Simulation summary

bare monoclinic HfO2(-111), F atom (bonded to Hf of the surface) of reacted MoF6 (split into F5Mo (on Hf and O) and F (on Hf)), coverage 0.76 per nm²
functional: PBEsol ΔSCF on r2SCAN+rVV10 geometries
remark: not checked against measurements; other products may be lower
F 1s CLS vs. Mo-bonded F in gas-phase MoF$_{6}$: -3.98 eV

amorphous Al2O3 with 7.2 OH per nm², F atom (in CHF2; bonded to C; one of 2 alike) of reacted CF2 (turned into CH2F2O (with H2O from the slab, with no bond to the surface)), coverage 0.90 per nm²
functional: HSE06 ΔSCF on r2SCAN+rVV10 geometries
remark: not checked against measurements; one small patch, and a learned potential made the glass; the surface is metastable, as it has a lower form; other products may be lower
F 1s CLS vs. C-bonded F in gas-phase CF$_{2}$: -2.00 eV